First-principles data

KTbS2 (#166), conduction electrons
functional: HSE06
S (600 K, doping 1e+18 cm⁻³): -622 μV K⁻¹
S (600 K, doping 1e+19 cm⁻³): -425 μV K⁻¹
S (600 K, doping 1e+20 cm⁻³): -233 μV K⁻¹
S (600 K, doping 1e+21 cm⁻³): -82 μV K⁻¹